{"compound": "LaMg6Sn2", "space_group": "P4/mmm", "method": "r2SCAN", "resistivity times mean free path along worst axis [×10⁻¹⁶ Ω m²]": 23.1}
{"compound": "Cr₂Mn₄Zn₃N₃", "space_group": "C2/c, No. 15", "method": "r2SCAN", "resistivity times mean free path along worst axis [×10⁻¹⁶ Ω m²]": 73.6}
{"compound": "SrCuGa₄", "space_group": "Cmcm, No. 63", "method": "r2SCAN", "resistivity times mean free path along worst axis [×10⁻¹⁶ Ω m²]": 18.1}
{"compound": "Sr₂Ni₅Cu₁₂", "space_group": "R3̄m, No. 166", "method": "r2SCAN", "resistivity times mean free path along worst axis [×10⁻¹⁶ Ω m²]": 18.5, "spin polarisation of current [%]": 29}